Co₃Ga₄ in C2/m by r2SCAN meta-GGA => unit cell dimension a 6.941 Å, unit-cell parameter b 4.004 Å, unit-cell edge length c 6.825 Å, density 8.480 g/cm3, nearest-neighbor distance averaged over all atoms 2.409 Å, avg. distance from Ga to its 11 NNs 2.609 Å
L12 CrPt₃, Ge_Pt, doped with 8.33% germanium by DFT (PBEsol) => unit cell dimension a 3.867 Å, average bond length at the dopant site (12 nearest neighbors) 2.729 Å, volumetric strain based on volume per atom 0.386 %
CdZn3S4 in R3m by r2SCAN meta-GGA => unit cell dimension a 3.880 Å, unit-cell edge length c 38.55 Å
WMo₈ in I4/mmm by r2SCAN meta-GGA => unit cell dimension a 9.458 Å, unit-cell edge length c 3.154 Å, density 11.20 g/cm3, nearest-neighbor distance averaged over all atoms 2.730 Å, shortest interatomic distance d_min 2.729 Å
TlSe-type In₀.₅Ga₀.₅Te, Sn_In, substituted fraction x = 1/8 by r2SCAN meta-GGA => unit cell dimension a 8.561 Å, unit-cell edge length c 6.711 Å, volumetric strain based on volume per atom -0.706 %
Mg2Ir5B2Ge in P4/mbm, P substituting for B, 1 in 8 by r2SCAN meta-GGA => unit cell dimension a 9.442 Å, unit-cell edge length c 2.951 Å, average bond length at the dopant site (6 nearest neighbors) 2.264 Å, volumetric strain based on volume per atom 1.815 %
ordered PbS₀.₅Se₀.₅ in P4/nmm by HSE06 hybrid DFT => unit cell dimension a 4.293 Å, unit-cell edge length c 12.16 Å, density 7.784 g/cm3, nearest-neighbor distance averaged over all atoms 2.987 Å, shortest interatomic distance d_min 2.954 Å
Hf4N5 in I4/m, C substituting for N (4-fold site), 1 in 20 by r2SCAN meta-GGA => unit cell dimension a 7.205 Å, unit-cell edge length c 4.396 Å, average bond length at the dopant site (4 nearest neighbors) 2.195 Å, volumetric strain based on volume per atom 1.007 %
NiCu₃ in I4/mmm, Pd_Ni, substituted fraction x = 1/8 by r2SCAN meta-GGA => unit cell dimension a 3.589 Å, unit-cell edge length c 7.014 Å, average bond length at the dopant site (12 nearest neighbors) 2.567 Å, volumetric strain based on volume per atom 1.486 %
Sc₄As₃Te in Cmmm, Mo_Sc (next to 5 As and 1 Te), substituted fraction x = 1/16 by r2SCAN meta-GGA => unit cell dimension a 7.888 Å, unit-cell parameter b 11.12 Å, unit-cell edge length c 3.905 Å, average bond length at the dopant site (6 nearest neighbors) 2.726 Å, volumetric strain based on volume per atom -1.261 %
MgY₃Ag₄ in P4/mmm by r2SCAN meta-GGA => unit cell dimension a 5.023 Å, unit-cell edge length c 7.155 Å
ordered Ta₀.₅Nb₀.₅W₀.₅Mo₀.₅ in P4mm by r2SCAN meta-GGA => unit cell dimension a 3.219 Å, unit-cell edge length c 6.456 Å, density 13.74 g/cm3, nearest-neighbor distance averaged over all atoms 2.787 Å, shortest interatomic distance d_min 2.784 Å; vs expt.: Ta0.5Nb0.5W0.5Mo0.5 (bcc, Im-3m): density 13.7 g/cm³
chalcopyrite copper indium sulfide in I-42d, Te_Cu, substituted fraction x = 1/8 by r2SCAN meta-GGA => unit cell dimension a 5.580 Å, unit-cell edge length c 11.29 Å, average bond length at the dopant site (4 nearest neighbors) 2.848 Å, volumetric strain based on volume per atom 3.537 %
Ta₃Mo in P2₁/m by r2SCAN meta-GGA => unit cell dimension a 5.410 Å, unit-cell parameter b 4.617 Å, unit-cell edge length c 5.647 Å, density 15.29 g/cm3, nearest-neighbor distance averaged over all atoms 2.744 Å, conventional unit-cell parameter β 100.4 degrees
Po₂Bi₂Se in R-3m, I_Se, substituted fraction x = 1/7 by r2SCAN+D3(BJ) => unit cell dimension a 4.412 Å, unit-cell edge length c 30.90 Å, average bond length at the dopant site (6 nearest neighbors) 3.343 Å, volumetric strain based on volume per atom 1.318 %
Cu3Ge in P63/mmc, Ag substituting for Cu, 1 in 18 by r2SCAN meta-GGA => unit cell dimension a 5.283 Å, unit-cell edge length c 4.201 Å, average bond length at the dopant site (12 nearest neighbors) 2.678 Å, volumetric strain based on volume per atom 2.425 %